Computed values

- β-Al₀.₇₅In₀.₅Ga₀.₇₅O₃/β-AlGaO₃ heterostructure (substrate: β-Ga₂O₃(001)): a dielectric-dependent hybrid with spin–orbit coupling (remark: this method failed a lab check: barrier for holes) hole barrier from β-Al₀.₇₅In₀.₅Ga₀.₇₅O₃ into β-AlGaO₃ 0.241 eV
- Ba0.5Pb0.5Sn0.75Ti0.25O3/BaHf0.5Sn0.5O3 on Ba0.5Pb0.5Sn0.75Ti0.25O3(001): a dielectric-dependent hybrid with spin–orbit coupling hole barrier from Ba₀.₅Pb₀.₅Sn₀.₇₅Ti₀.₂₅O₃ into BaHf₀.₅Sn₀.₅O₃ 0.605 eV, theoretical band gap Eg of Ba₀.₅Pb₀.₅Sn₀.₇₅Ti₀.₂₅O₃ 3.966 eV, theoretical band gap Eg of BaHf₀.₅Sn₀.₅O₃ 6.828 eV
- K₀.₅Na₀.₅Ta₀.₅Nb₀.₅O₃/K₀.₅Na₀.₅NbO₃ heterostructure (substrate: K₀.₅Na₀.₅Ta₀.₅Nb₀.₅O₃(001)): a dielectric-dependent hybrid with spin–orbit coupling hole barrier from K₀.₅Na₀.₅Ta₀.₅Nb₀.₅O₃ into K₀.₅Na₀.₅NbO₃ -0.088 eV, theoretical band gap Eg of K₀.₅Na₀.₅Ta₀.₅Nb₀.₅O₃ 3.460 eV, theoretical band gap Eg of K₀.₅Na₀.₅NbO₃ 3.070 eV
- KNbO₃/PbSnO₃ heterostructure (substrate: LaScO₃(001)): a dielectric-dependent hybrid with spin–orbit coupling hole barrier from KNbO₃ into PbSnO₃ -0.368 eV, theoretical band gap Eg of KNbO₃ 2.785 eV, theoretical band gap Eg of PbSnO₃ 3.004 eV
- In0.3125Al0.6875P/Si0.125Ge0.875 on Ge(110): HSE06 with spin–orbit coupling hole barrier from In₀.₃₁₂₅Al₀.₆₈₇₅P into Si₀.₁₂₅Ge₀.₈₇₅ -1.351 eV, theoretical band gap Eg of In₀.₃₁₂₅Al₀.₆₈₇₅P 2.173 eV, theoretical band gap Eg of Si₀.₁₂₅Ge₀.₈₇₅ 0.767 eV
- AlGaN (68.75% Al)/AlGaN (6.25% Al) heterostructure (substrate: GaN(0001)): HSE06 with spin–orbit coupling (remark: this method failed a lab check: barrier for holes) hole barrier from Al₀.₆₈₇₅Ga₀.₃₁₂₅N into Al₀.₀₆₂₅Ga₀.₉₃₇₅N -0.357 eV
- SrSn₀.₅Ti₀.₅O₃/Sr₀.₅Pb₀.₅TiO₃ heterostructure (substrate: SrTiO₃(001)): a dielectric-dependent hybrid with spin–orbit coupling hole barrier from SrSn₀.₅Ti₀.₅O₃ into Sr₀.₅Pb₀.₅TiO₃ -1.452 eV, theoretical band gap Eg of SrSn₀.₅Ti₀.₅O₃ 5.305 eV, theoretical band gap Eg of Sr₀.₅Pb₀.₅TiO₃ 2.535 eV
- Al0.6875Ga0.3125N/Al0.4375Ga0.5625N on Al0.625Ga0.375N(0001): HSE06 with spin–orbit coupling (remark: this method failed a lab check: barrier for holes) hole barrier from Al₀.₆₈₇₅Ga₀.₃₁₂₅N into Al₀.₄₃₇₅Ga₀.₅₆₂₅N -0.180 eV